Simulation summary

formula  theory  result
Ga hopping along O-Sc(for Si⁴⁺)-O at a Si(110)/SiO2 interface, model C (around 1: Si-O-Si 123° and 144°) at +4.0% strain  PET-MAD (a learned potential)  reaction energy of the hop 0.382 eV; E<sub>m</sub> 0.475 eV
a Σ3(111) grain boundary in Mo with C in hole 3  LDA (CP2K, on a learned potential's structure)  resistance-area product 1.002 fΩ m²
O hopping along Si³⁺-O-Si⁴⁺ at a Si(111)/SiO2 interface, model A (across 44: Si-O-Si 168°)  PET-MAD (a learned potential)  reaction energy of the hop 0.000 eV; E<sub>m</sub> 0.671 eV
oxygen on Al(111)  r2SCAN (VASP)  O adsorption energy at 1/4 ML coverage -4.48 eV; O adsorption energy (θ = 1/4 → 1/2 ML) -4.98 eV; work-function change Δφ at 1/4 monolayer 0.26 eV; wavenumber of the perpendicular mode of adsorbed O at 1/4 ML 398 1/cm
Σ5(310) boundary in copper modeled in a 2-fold cell with an interstitial sulfur impurity at site 1  PET-MAD (a learned potential, grain ang: 18, relaxed ang: 14)  grain boundary segregation energy per defect -0.52 eV; γ<sub>GB</sub> 0.747 J m⁻²; volume expansion per unit boundary area 0.559 Å
B jump between two O neighbors of Si⁴⁺ around site 104 in oxygen-deficient amorphous SiO<sub>2</sub> (one O vacancy, Si-O-Si = 141° and 140°)  PET-MAD (a learned potential)  reaction energy of the hop 1.32 eV; E<sub>m</sub> 2.62 eV
O<sub>ads</sub> on Ru(0001) (O<sub>2</sub> dose 1000 L, dosing temperature 400 K)  kinetic Monte Carlo on PET-MAD (a learned potential)  O coverage 0.86 ML
B_Si defect coordinated to 1 Ti and 4 Si at site 1 in plane 2 of Si/a-Ti<sub>0.50</sub>Si<sub>0.50</sub> junction sample 11  r2SCAN (VASP, relaxed)  segregation energy with respect to a bulk site -0.411 eV; Φ<sub>Bn</sub> shift 0.0595 eV; dopant-induced volume change ΔV -15.5 Å3